Calculated properties

With r²SCAN+SOC, we obtain for P substituting for As in Ti4AuAsN2 (P-6m2) (1 in 4) a D(E) averaged from about 0.4 eV below to about 0.4 eV above E_F of 0.449 states/eV per atom.
With PBEsol, we obtain for Fe₆Co₄PdNi (P4mm) a D(E) averaged from about 0.4 eV below to about 0.4 eV above E_F of 0.926 states/eV per atom, a spin polarisation near the Fermi level of -64.27 %, an isotropic shear modulus μ (Hill approximation) of 66.90 GPa, a Young's modulus (Voigt–Reuss–Hill average) of 181.5 GPa, a C11 of 284.3 GPa and a C12 of 139.3 GPa.